Computed values

compound	space group	system	method	remark	result
Ge2N2O	Imm2	-1.5% uniaxial strain along [010]	DFT-PBE	-	hole conductivity effective mass (directional harmonic mean) 1.365 m₀; energy relative to the unstrained structure 1.531 meV per atom; uniaxial normal stress (compression negative) -2.196 GPa
Ti₂RhGa	Pmmm	-	DFT-PBE	-	density of electronic states g(E) within roughly 0.2 eV on either side of the Fermi level 1.002 states/eV per atom; ⟨v_F⟩ 2.879 10⁵ m/s
PtNiSi₂	Pmn2₁	under biaxial strain of +4.5% in the (010) plane	MACE-MPA-0 (machine-learned potential)	-	energy relative to the unstrained structure 34.50 meV per atom; average in-plane stress (σ_xx + σ_yy)/2 (tensile > 0) 8.289 GPa
WMoReS₆	-	ultrathin sheet, uniaxial strain of +1.2% in the sheet plane, transverse to the shortest primitive vector	DFT-r2SCAN	-	theoretical VBM–CBM gap 0.00 eV
InGa₅Al₂P₈	Cm	-	DFT-PBE	-	avg. NN distance at the P site (4 neighbors) 2.410 Å
NbMo₃S₈	Pm	-	PET-OMat-S (machine-learned potential)	doubtful: it includes the strain energy of another functional's geometry	formation energy from the elements -0.72 eV atom⁻¹
FeZnPBr	Pm	-	DFT-PBEsol	-	density of electronic states g(E) within roughly 0.2 eV on either side of the Fermi level 0.657 states/eV per atom; highest spin moment of any atom 2.770 Bohr magnetons
SnSi₃	C2	-	DFT-r2SCAN	-	formation energy from the elements 0.28 eV atom⁻¹
PbAl₂HfO₆	P4/mmm	-	RPBE	doubtful	hole conductivity effective mass (directional harmonic mean) 2.364 m₀
wurtzite InN	P63mc	-1.5% biaxial strain in the (11-20) plane	DFT-PBE	-	energy relative to the unstrained structure 4.612 meV per atom; average in-plane stress (σ_xx + σ_yy)/2 (tensile > 0) -3.029 GPa
Mo₃Se₅S	-	ultrathin sheet, biaxially strained in plane by -0.75%	GFN1-xTB (tight binding)	-	theoretical VBM–CBM gap 1.41 eV
AuAgHg₂	Fm3̄m	-	DFT-r2SCAN	-	density of electronic states g(E) within roughly 0.2 eV on either side of the Fermi level 0.309 states/eV per atom; ⟨v_F⟩ 11.71 10⁵ m/s
ZrSiGe₂	Cm	-	DFT-PBEsol	-	mean atomic volume 19.8 Å³ per atom
RbPbI₂Br	Pmmm	external pressure of 6 GPa	DFT-r2SCAN	-	electron effective mass 0.29 m₀
cubic CdS	F4̄3m	applied [001]–[110] shear of +3%	SevenNet-0 (machine-learned potential)	-	energy relative to the unstrained structure 1.332 meV per atom; shear stress τ 0.555 GPa
ZrSnS3Se	P3m1	-	PBE0	-	theoretical direct gap E_g,dir 2.695 eV